DFT results

We ran r2SCAN+U on KTl2PuF6 (space group P-1) and found that its mean Bader charge (K) is 0.89 e, its mean Bader charge (Tl) is 0.86 e, its mean Bader charge (Pu) is 2.28 e and its mean Bader charge (F) is -0.82 e.

We ran r2SCAN+U on FePaOsO6 (space group C2/c) and found that its mean Bader charge (Fe) is 1.55 e, its mean Bader charge (Pa) is 2.94 e, its mean Bader charge (Os) is 2.27 e and its mean Bader charge (O) is -1.13 e.

We ran r2SCAN meta-GGA on VFeAu (space group I4mm) and found that its mean Bader charge (V) is 1.03 e, its mean Bader charge (Fe) is 0.06 e and its mean Bader charge (Au) is -1.09 e.

When CeZrN2Te (space group P21/m) is calculated with r2SCAN meta-GGA, the mean Bader charge (Ce) is 1.99 e, the mean Bader charge (Zr) is 2.26 e, the mean Bader charge (N) is -1.57 e and the mean Bader charge (Te) is -1.12 e.

We ran r2SCAN+U on K2PuNb3O12 (space group R-3m) and found that its mean Bader charge (K) is 0.93 e, its mean Bader charge (Pu) is 2.82 e, its mean Bader charge (Nb) is 2.92 e and its mean Bader charge (O) is -1.12 e.

We ran r2SCAN+rVV10 on C14H18F4I2N2S2 (space group P-1) and found that its mean Bader charge (C) is 0.22 e, its mean Bader charge (H) is 0.08 e, its mean Bader charge (N) is -1.09 e, its mean Bader charge (S) is -0.04 e, its mean Bader charge (I) is 0.28 e and its mean Bader charge (F) is -0.69 e.

When La8Cu2Au (space group C2/m) is calculated with r2SCAN meta-GGA, the mean Bader charge (La) is 0.69 e, the mean Bader charge (Cu) is -1.71 e and the mean Bader charge (Au) is -2.09 e.

We ran r2SCAN meta-GGA on Sc2MgAu4Zn (space group R-3m) and found that its mean Bader charge (Sc) is 1.67 e, its mean Bader charge (Mg) is 1.60 e, its mean Bader charge (Au) is -1.33 e and its mean Bader charge (Zn) is 0.36 e.

When TlCoScCl6 (space group C2) is calculated with r2SCAN+U+rVV10, the mean Bader charge (Tl) is 0.80 e, the mean Bader charge (Co) is 1.28 e, the mean Bader charge (Sc) is 2.02 e and the mean Bader charge (Cl) is -0.68 e.

We ran r2SCAN meta-GGA on LaNi2GaSn (space group P4/nmm) and found that its mean Bader charge (La) is 1.53 e, its mean Bader charge (Ni) is -0.59 e, its mean Bader charge (Ga) is -0.11 e and its mean Bader charge (Sn) is -0.25 e.

When Sc2Ru5AlSi2 (space group P4/mbm) is calculated with r2SCAN meta-GGA, the mean Bader charge (Sc) is 1.63 e, the mean Bader charge (Ru) is -1.29 e, the mean Bader charge (Al) is 1.74 e and the mean Bader charge (Si) is 0.72 e.

We ran r2SCAN meta-GGA on Ti2Pd6Pt (space group C2/m) and found that its mean Bader charge (Ti) is 1.60 e, its mean Bader charge (Pd) is -0.40 e and its mean Bader charge (Pt) is -0.81 e.